Crystal & System & Functional & Remark & Result \\
\hline
fluorinated MgO(111), with 13.1 bridging F per nm² & recoil ejection of F from the surface, single recoil event of 9.176 eV, outermost F knocked outward at 0° to the surface normal, 3 F-Mg bonds to the substrate, 0.91 nm² supercell at 0 K & r²SCAN molecular dynamics & the fragment may still share charge with the slab where its flight was stopped & rise in potential energy 5.68 fs into the simulation 1.00 eV; rise in potential energy 11.91 fs into the simulation 2.81 eV; rise in potential energy 17.83 fs into the simulation 4.20 eV; rise in potential energy 26.1 fs into the simulation 5.55 eV; rise in potential energy 35.95 fs into the simulation 6.61 eV; rise in potential energy 45.47 fs into the simulation 7.06 eV \\
bare α-quartz SiO2(0001), closed by siloxane bridges & recoil ejection of O from the surface, kick 25° from the outward normal at a random open azimuth to the O atom, which has 2 O-Si bonds to the surface and is outermost, 1.44 nm² cell at 0 K, one trajectory after a recoil of 11.57 eV & r²SCAN molecular dynamics & - & rise in potential energy 5.47 fs into the simulation 2.01 eV; rise in potential energy 11.01 fs into the simulation 5.36 eV; rise in potential energy 20.35 fs into the simulation 8.02 eV; rise in potential energy 33.13 fs into the simulation 9.00 eV; rise in potential energy 50.49 fs into the simulation 9.03 eV; rise in potential energy 66.17 fs into the simulation 9.10 eV \\
bare W(100) slab & one impact of a neutral 8 eV He atom, projectile launched perpendicular to the surface, aimed to miss one top-layer tungsten atom by 1.46 Å and another by 1.59 Å, 0 K target, depths taken from the highest host atom, negative above it & r²SCAN molecular dynamics & one trajectory, not a mean & rise in potential energy 24.5 fs into the simulation 6.34 eV; rise in potential energy 28 fs into the simulation 4.76 eV; rise in potential energy 37.1 fs into the simulation 1.60 eV; rise in potential energy 44.4 fs into the simulation 0.45 eV; rise in potential energy 47.9 fs into the simulation 0.38 eV; rise in potential energy 54.9 fs into the simulation 0.40 eV \\
Mo(110), with half a layer of O in threefold hollows (2×1) & one impact of a neutral 25 eV Ar atom, incident along the normal, on a line that passes 0.72 Å from O 1.1 Å above the top and 0.97 Å from Mo 0.1 Å below the top, slab at 0 K, depths below the host's highest atom, negative above it & r²SCAN molecular dynamics & one trajectory, not a mean & rise in potential energy 46.3 fs into the simulation 6.37 eV; rise in potential energy 60.9 fs into the simulation 11.98 eV; rise in potential energy 74.8 fs into the simulation 12.35 eV; rise in potential energy 88.6 fs into the simulation 12.46 eV; rise in potential energy 102.4 fs into the simulation 13.48 eV; rise in potential energy 143.5 fs into the simulation 11.39 eV \\
Si0.5Ge0.5(100)-(2×1), with one H on each dimer atom, then modified (added HCl: 3.3 per nm²) & recoil ejection of SiCl3 from the surface, kick along the outward normal to the group SiCl3 as a whole, which has 1 Si-Ge bond to the surface and whose Si lies 1.19 Å below the highest atom, 1.22 nm² cell at 0 K, one trajectory after a recoil of 4.139 eV & r²SCAN molecular dynamics & - & rise in potential energy 22.79 fs into the simulation 0.57 eV; rise in potential energy 46.99 fs into the simulation 1.35 eV; rise in potential energy 75.59 fs into the simulation 2.13 eV; rise in potential energy 112.99 fs into the simulation 2.81 eV; rise in potential energy 170.19 fs into the simulation 3.53 eV \\
bare Pt(111) slab & one impact of a neutral 4 eV Xe atom, projectile launched 45° from the normal, aimed to miss one top-layer platinum atom by 1.53 Å and another by 1.54 Å, 0 K substrate, depths taken from the highest host atom, negative above it & r²SCAN molecular dynamics & one trajectory, not a mean & rise in potential energy 148.3 fs into the simulation 1.57 eV; rise in potential energy 172.3 fs into the simulation 1.18 eV; rise in potential energy 244.3 fs into the simulation 0.94 eV; rise in potential energy 316.3 fs into the simulation 0.72 eV; rise in potential energy 352.3 fs into the simulation 0.55 eV; rise in potential energy 424.3 fs into the simulation 0.56 eV \\
Si(111) with singly terminated top-layer atoms (5.2 per nm² carrying F instead of Cl, any others keeping Cl) & recoil ejection of F from the surface, single recoil event of 6.719 eV, F knocked outward at 0° to the surface normal, starting 0.45 Å below the highest atom, 1 F-Si bond to the substrate, 1.15 nm² supercell at 0 K & r²SCAN molecular dynamics & - & rise in potential energy 6.86 fs into the simulation 1.74 eV; rise in potential energy 15.32 fs into the simulation 3.50 eV; rise in potential energy 24.36 fs into the simulation 4.57 eV; rise in potential energy 38.51 fs into the simulation 5.41 eV; rise in potential energy 56.6 fs into the simulation 5.85 eV \\
C(0001) (graphite) & one impact of a neutral 56 eV Ar atom, arriving at 90° to the surface plane, directed at a point 0.1 Å from the center of the broadest gap among the uppermost atoms, line of approach 1.32 and 1.36 Å from two top carbon atoms, target at 0 K, depths beneath the host's outermost atom, negative toward the vacuum & r²SCAN molecular dynamics & the total energy wasn't well conserved; one trajectory, not a mean & rise in potential energy 37.3 fs into the simulation 37.67 eV; rise in potential energy 78.1 fs into the simulation 32.91 eV; rise in potential energy 105.5 fs into the simulation 30.46 eV; rise in potential energy 116.1 fs into the simulation 22.96 eV; rise in potential energy 127 fs into the simulation 22.96 eV; rise in potential energy 148.8 fs into the simulation 17.14 eV \\
clean m-HfO2(-111) & one impact of a neutral 25 eV Ar atom, incident along the normal, aimed at a point 0.1 Å from the highest Hf atom, on a line that passes 1.69 Å from O at the top and 0.10 Å from Hf 0.9 Å below the top, slab at 0 K, depths below the host's highest atom, negative above it & r²SCAN molecular dynamics & one trajectory, not a mean & rise in potential energy 39.4 fs into the simulation 3.87 eV; rise in potential energy 48.5 fs into the simulation 3.63 eV; rise in potential energy 57.3 fs into the simulation 5.09 eV; rise in potential energy 66.1 fs into the simulation 5.67 eV; rise in potential energy 108 fs into the simulation 9.61 eV; rise in potential energy 150 fs into the simulation 9.32 eV \\
NH2- and NH-terminated a-Si3N4 (rearranged structure) & one impact of a neutral 25 eV Ar atom, incident along the normal, aimed at a point 0.1 Å from the middle of the widest gap between the top atoms, on a line that passes 1.87 Å from H 2.1 Å below the top and 0.54 Å from N 3.1 Å below the top, slab at 0 K, depths below the host's highest atom, negative above it & r²SCAN molecular dynamics & the total energy wasn't well conserved; one trajectory, not a mean; a learned potential made the glass & rise in potential energy 1.2 fs into the simulation -0.04 eV; rise in potential energy 7.1 fs into the simulation 0.02 eV; rise in potential energy 13 fs into the simulation 0.69 eV; rise in potential energy 19.2 fs into the simulation 4.39 eV; rise in potential energy 24.8 fs into the simulation 9.31 eV; rise in potential energy 27.8 fs into the simulation 9.77 eV \\
initially bare TiN(100), then modified (N replaced by 2 O: 2.8 per nm²) & recoil ejection of TiO from the surface, kick along the outward normal to the group TiO as a whole, which has 3 Ti-N and 2 Ti-O bonds to the surface and whose Ti lies 1.64 Å below the highest atom, 0.71 nm² cell at 0 K, one trajectory after a recoil of 6.981 eV & r²SCAN molecular dynamics & - & rise in potential energy 152.31 fs into the simulation 6.10 eV \\
bare Cu(111) slab & one impact of a neutral 25 eV Cl atom, projectile launched perpendicular to the surface, aimed to miss one top-layer copper atom by 0.71 Å and another by 1.90 Å, 0 K target, depths taken from the highest host atom, negative above it & r²SCAN molecular dynamics & one trajectory, not a mean & rise in potential energy 37 fs into the simulation 6.19 eV; rise in potential energy 48.5 fs into the simulation 3.70 eV; rise in potential energy 70.6 fs into the simulation 9.14 eV; rise in potential energy 94.6 fs into the simulation 11.92 eV; rise in potential energy 107.4 fs into the simulation 12.92 eV; rise in potential energy 134.7 fs into the simulation 13.58 eV \\
Cl/Ru(0001) at a coverage of 7.9 atoms/nm² & recoil ejection of Cl from the surface, single recoil event of 3.513 eV, outermost Cl knocked outward at 0° to the surface normal, 3 Cl-Ru bonds to the substrate, 0.76 nm² supercell at 0 K & r²SCAN molecular dynamics & - & rise in potential energy 13.79 fs into the simulation 0.75 eV; rise in potential energy 26.2 fs into the simulation 1.48 eV; rise in potential energy 44.26 fs into the simulation 2.12 eV; rise in potential energy 66.78 fs into the simulation 2.53 eV; rise in potential energy 88.73 fs into the simulation 2.70 eV \\
1L-MoS2 & one impact of a neutral 25 eV Ar atom, incident along the normal, aimed at a point 0.1 Å from the highest Mo atom, on a line that passes 1.77 Å from S at the top and 1.80 Å from S at the top, slab at 0 K, depths below the host's highest atom, negative above it & r²SCAN molecular dynamics & one trajectory, not a mean & rise in potential energy 48.4 fs into the simulation 14.73 eV; rise in potential energy 66.3 fs into the simulation 14.42 eV; rise in potential energy 81.7 fs into the simulation 16.09 eV; rise in potential energy 96.1 fs into the simulation 16.00 eV; rise in potential energy 110 fs into the simulation 13.21 eV; rise in potential energy 123.7 fs into the simulation 10.11 eV \\
bare AlN(10-10) & recoil ejection of Al from the surface, kick along the outward normal to the Al atom, which has 3 Al-N bonds to the surface and lies 0.21 Å below the highest atom, 0.93 nm² cell at 0 K, one trajectory after a recoil of 13.92 eV & r²SCAN molecular dynamics & - & rise in potential energy 54.19 fs into the simulation 10.68 eV; rise in potential energy 67.59 fs into the simulation 11.15 eV; rise in potential energy 83.06 fs into the simulation 11.86 eV \\
fluorinated α-Al2O3(0001), with 5.1 terminal F and 5.1 bridging F per nm² & recoil ejection of F from the surface, kick along the outward normal to the F atom, which has 1 F-Al bond to the surface and is outermost, 1.37 nm² cell at 0 K, one trajectory after a recoil of 8.106 eV & r²SCAN molecular dynamics & - & rise in potential energy 6.21 fs into the simulation 1.92 eV; rise in potential energy 13.74 fs into the simulation 4.01 eV; rise in potential energy 21.71 fs into the simulation 5.36 eV; rise in potential energy 34.32 fs into the simulation 6.55 eV; rise in potential energy 50.98 fs into the simulation 7.08 eV; rise in potential energy 68.98 fs into the simulation 7.17 eV \\